Calculated properties

## Cl-covered Si(110), reaction SiH4(g) + Cl* → H* + SiH3Cl(g) (exchange with a surface group; the two bonds swap partners) at a surface Si atom, 1.25 nm² cell
ωB97M-V//r2SCAN+rVV10 results
remark: not checked against measurements; includes the strain of a crowded layer
activation barrier (from the adsorbed state): 2.38 eV
transition-state energy (relative to the separated reactants): 2.19 eV
reverse barrier (from the adsorbed products): 2.91 eV
overall barrier (largest rise from any state to a later one, desorption included): 2.38 eV

## a-SiO2 with 4.1 Si-CH3 groups/nm², etch step (*O)2Si(CH3)2 + HCl(g) → (*O)2SiCl(CH3) + CH4(g) (HCl replacing CH3), at the Si atom initially bonded to two O (1.64, 1.65 Å) and two C (1.84, 1.85 Å), 1.84 Å bond cleaved, 1.45 nm² surface cell
r2SCAN+rVV10 results
remark: this method missed its lab check on barriers; may include the release of crowding strain; one patch of a glass that a learned potential made; one site of one small amorphous model
activation barrier (from the adsorbed state): 1.79 eV
transition-state energy (relative to the separated reactants): 1.47 eV
reverse barrier (from the adsorbed products): 2.99 eV

## otherwise pristine Si(001)-2×1 surface except for one Ge atom located just underneath the site, reaction SiH3* → SiH2* + H* (decomposition of an adsorbed fragment; the group's H moves to a surface Si atom that is three or more bonds from its site, and its Si atom bonds to a surface Si atom that is bonded to its site) at the two atoms of one dimer (Si-SiH3 and Si-H), A = 2.36 nm² per surface cell
HSE06-D3(BJ)//r2SCAN+rVV10 results
remark: r2SCAN+rVV10 missed its lab check on barriers; a bare dimer is flat rather than buckled in some state; a spin crossing wasn't calculated; a structure isn't fully relaxed; its electronic state is in doubt
activation barrier: 1.07 eV

## OH/NH-terminated β-Si3N4(0001) (6.0 OH/nm², 6.0 NH/nm²), etch step (*N)2(*NH)SiF + HF(g) + HF(g) → (*N)2SiF2···*NH2 + HF(g) (HF adding across the Si-N back bond (to *NH), with a second HF as the proton's relay), simulation cell of 1.50 nm²
rev-vdW-DF2//r2SCAN+rVV10 results
remark: r2SCAN+rVV10 missed its lab check on barriers; a higher saddle may lie on the way; the surface is metastable, as it has a lower form
activation barrier (from the adsorbed state): 0.70 eV
transition-state energy (relative to the separated reactants): -0.31 eV
reverse barrier (from an intermediate): 0.22 eV
overall barrier (largest rise from any state to a later one, desorption included): 1.31 eV

## amorphous HfO2 with 6.7 OH per nm², reaction O-H* + SiMe(NMe2)3 → O-SiMe(NMe2)2* + HNMe2 (SiMe(NMe2)3 = tris(dimethylamino)(methyl)silane), 1.19 nm² cell
optB88-vdW//r2SCAN+rVV10 results
remark: r2SCAN+rVV10 missed its lab check on barriers; one patch of a glass that a learned potential made
activation barrier (from the adsorbed state): 1.09 eV
transition-state energy (relative to the separated reactants): -0.26 eV